DFT results

Calculations on an O atom (in ClMoO2; bonded to Mo, and to Hf of the surface) of reacted MoO2Cl2 (split into ClMoO2 (on Hf and O) and Cl (on Hf)) on clean (001)-oriented monoclinic HfO2 surface (surface coverage 0.95 nm⁻²) with r²SCAN+rVV10 (remark: the surface is metastable, as it has a lower form; other products may be lower) yield a bond length O-Mo of 1.81 Å, a bond length O-Hf (to the surface) of 2.01 Å and a height above the adsorbate-free surface's top heavy atom of 0.8 Å.
Calculations on an O atom (bonded to Mo, and to 3 W of the surface) of intact adsorbed MoO2Cl2 on pristine W(110) (surface coverage 0.88 nm⁻²) with r²SCAN+rVV10 (remark: partly dissociated, with a bond stretched by over 18%; at best metastable, as a reacted form is lower) yield a bond length O-Mo of 2.11 Å, a shortest bond length O-W (to the surface) of 2.08 Å, a longest bond length O-W (to the surface) of 2.20 Å and a height above the adsorbate-free surface's top heavy atom of 1.4 Å.
Calculations on a surface O atom (bonded to Mo of the adsorbate; 2.0 Å above the adsorbate-free surface's top heavy atom) beside reacted MoF6 (split into F5MoO (with O from the slab, with no bond to the surface) and F (on Al)) on amorphous Al2O3 surface at a coverage of 7.2 OH per nm² (surface coverage 0.90 nm⁻²) with r²SCAN+rVV10 (remark: one small patch, and a learned potential made the glass; the surface is metastable, as it has a lower form; includes a rearrangement of the slab; other products may be lower) yield a bond length O-Mo (to the adsorbate) of 1.66 Å.
Calculations on an O atom (in Cl4MoO; bonded to Mo, and to Si of the surface) of reacted MoOCl4 (inserted into a surface Si-O bond) on dehydrated amorphous SiO2 with strained, exposed Si sites and 1.4 free OH/nm² (surface coverage 0.69 nm⁻²) with r²SCAN+rVV10 (remark: one small patch, and a learned potential made the glass; the surface is metastable, as it has a lower form; other products may be lower) yield a bond length O-Mo of 1.85 Å, a bond length O-Si (to the surface) of 1.65 Å and a height above the adsorbate-free surface's top heavy atom of 0.3 Å.
Calculations on an O atom (in MoO2; bonded to Mo, and to 2 Al of the surface; one of 2 alike) of the adsorbed product of the step MoO2Cl* → MoO2* + Cl* (earlier: MoO2Cl2 dissociates at its bond to Cl) on pristine Al(111) (surface coverage 0.91 nm⁻²) with r²SCAN+rVV10 (remark: the product may have lower forms) yield a bond length O-Mo of 2.35 Å, a shortest bond length O-Al (to the surface) of 1.72 Å, a longest bond length O-Al (to the surface) of 1.73 Å and a height above the adsorbate-free surface's top heavy atom of 0.9 Å.